DFT results

a bilayer of GaSe-type GaInS2 (S-In-Ga-S from the bottom) on HfSe2 in AbC AccA stacking (sites lettered from the bottom, anions in capitals, strained to a common lattice) was studied in optB86b-vdW (remark: not checked against measurements), where its electrostatic potential step Δφ across the slab (vacuum above minus below) equals 327.2 mV, its wavenumber of the rigid-layer shear mode equals 14.4 1/cm and its layer-breathing phonon frequency with the layers treated as rigid equals 28.5 1/cm.
Within HSE06-D3(BJ) on r²SCAN+rVV10 geometries, a parallel bilayer of CdCl2 on GaSe in AbbA AbC stacking (sites lettered from the bottom, anions in capitals, strained to a common lattice) (remark: not checked against measurements) is found to have an electrostatic potential step Δφ across the slab (vacuum above minus below) of 26.0 mV.
Within rev-vdW-DF2, an antiparallel GaSe-type AlSe/ZrS2 heterobilayer (AlSe on top) in AbC/BaaB stacking (sites lettered from the bottom, anions in capitals, strained to a common lattice) (remark: not checked against measurements) is found to have an electrostatic potential step Δφ across the slab (vacuum above minus below) of 31.8 mV, a wavenumber of the rigid-layer shear mode of 13.3 1/cm and a layer-breathing phonon frequency with the layers treated as rigid of 33.9 1/cm.
Within HSE06-D3(BJ) on r²SCAN+rVV10 geometries, a bilayer of GaSe-type GaInS2 (S-In-Ga-S from the bottom) on GaSe in AbbA AccA stacking (sites lettered from the bottom, anions in capitals, strained to a common lattice) (remark: not checked against measurements) is found to have an electrostatic potential step Δφ across the slab (vacuum above minus below) of 376.6 mV.
monolayer MgBr2 on monolayer GaSe (parallel, AbbA CaB stacking) (sites lettered from the bottom, anions in capitals, strained to a common lattice) was studied in rev-vdW-DF2 (remark: not checked against measurements), where its electrostatic potential step Δφ across the slab (vacuum above minus below) equals 125.7 mV, its wavenumber of the rigid-layer shear mode equals 13.6 1/cm and its layer-breathing phonon frequency with the layers treated as rigid equals 27.5 1/cm.
a bilayer of ZrSSe (S-Zr-Se from the bottom) midway between AbC AcB and AbC BaC stacking (sites lettered from the bottom, anions in capitals) was studied in rev-vdW-DF2 (remark: not checked against measurements), where its electrostatic potential step Δφ across the slab (vacuum above minus below) equals -73.3 mV.
Within rev-vdW-DF2, a parallel bilayer of GaSe-type AlSe on GaSe in AbbA BccB stacking (sites lettered from the bottom, anions in capitals, strained to a common lattice) (remark: not checked against measurements) is found to have an electrostatic potential step Δφ across the slab (vacuum above minus below) of 23.3 mV, a wavenumber of the rigid-layer shear mode of 14.1 1/cm and a layer-breathing phonon frequency with the layers treated as rigid of 27.4 1/cm.